First-principles data

crystal & case & theory & remark & Rh 3d5/2 core-level binding energy (CLBE, Fermi-level reference, aligned to one measured peak) [eV] & rhodium 3d5/2 core-electron binding energy shift (ΔCEBE) from the same level in the substrate [eV] \\
\hline
clean Rh(111) & surface Rh atom (bonded to 9 Rh, and to C of the adsorbate; 0.1 Å above the adsorbate-free surface's top heavy atom; one of 6 alike) beside the adsorbed product of the step Co(C5H5)(CO)* → Co(C5H5)* + CO* (earlier: CoCp(CO)2 dissociates at its bond to CO), surface coverage 1.01 nm⁻² & RPBE ΔSCF on r2SCAN+rVV10 geometries & its lab check passed, but had no case like this; may be in another magnetic state; the product may have lower forms & 306.90 & -0.32 \\